{"compound": "CH₃OH* → CH₃O* + H* on Mo(110) already carrying 8.0 × 10¹⁴ O adatoms/cm²", "system": "cell cross-section 1.12 nm^2", "method": "harmonic transition-state theory on r2SCAN+rVV10//rev-vdW-DF2", "remark": "the same calculation in rev-vdW-DF2 missed its lab check on clean surfaces' barriers; any barrier to entering the layer is left out", "log₁₀ of the reaction probability per gas-surface collision at 300 °C, without blocking by the layer": 0.0}
{"compound": "reaction Ir(C2H4)2(acac)* → Ir(C2H4)(acac)* + C2H4* on Ir(111) precovered with 7.4 O per nm²", "system": "1.61 nm² cell, acac: acetylacetonate", "method": "harmonic transition-state theory on rev-vdW-DF2", "remark": "this method missed its lab check on clean surfaces' barriers; any barrier to entering the layer is left out; may be too fast, as any rise to the separated fragments isn't counted", "log₁₀ of the reaction probability per gas-surface collision at 300 °C, without blocking by the layer": -1.0}
{"compound": "decomposition of SiH₃Cl* to SiH₃* + Cl* over silicon-terminated tetragonal MoSi₂(112) with preadsorbed fluorine (16.9 atoms/nm²)", "system": "cell cross-section 1.24 nm^2", "method": "harmonic transition-state theory on RPBE//rev-vdW-DF2", "remark": "the layer has a lower arrangement that the search missed; the surface itself rearranges; may include a further rebuilding of the surface", "log₁₀ of the reaction probability per gas-surface collision at 300 °C, without blocking by the layer": -38.6}
{"compound": "HCHO(ads) → HCO(ads) + H(ads) on Me-amd-precovered (2.5 nm⁻²) Rh(111)", "system": "1.57 nm² cell, Me-amd: N,N'-dimethylacetamidinate", "method": "harmonic transition-state theory on r2SCAN+rVV10//rev-vdW-DF2", "remark": "the same calculation in rev-vdW-DF2 missed its lab check on clean surfaces' barriers; any barrier to entering the layer is left out; the slab's lower magnetic state isn't used", "log₁₀ of the reaction probability per gas-surface collision at 300 °C, without blocking by the layer": 0.0}
{"compound": "the reaction HCHO* → HCO* + H* on Ru(0001) precovered with 2.9 PF3 per nm²", "system": "1.02 nm² cell", "method": "harmonic transition-state theory on RPBE//rev-vdW-DF2", "remark": "any barrier to entering the layer is left out", "log₁₀ of the reaction probability per gas-surface collision at 300 °C, without blocking by the layer": -0.7}
{"compound": "the reaction Ni(tmeda)Cl2* → Ni(CH3N(CH3)CH2CHN(CH3)CH3)Cl2* + H* on Al/Ni-terminated NiAl(110) precovered with 21.9 Ni per nm²", "system": "1.64 nm² cell, tmeda: tetramethylethylenediamine", "method": "harmonic transition-state theory on r2SCAN+rVV10//rev-vdW-DF2", "remark": "the same calculation in rev-vdW-DF2 missed its lab check on clean surfaces' barriers; may include the slab's own magnetism; the barrier may be too low, as DFT didn't follow the whole path; may be too fast, as any rise to the separated fragments isn't counted; may be bound too weakly, as this method favours another spin", "log10 γ at 300 °C, γ = reaction probability per gas-surface collision": 0.0}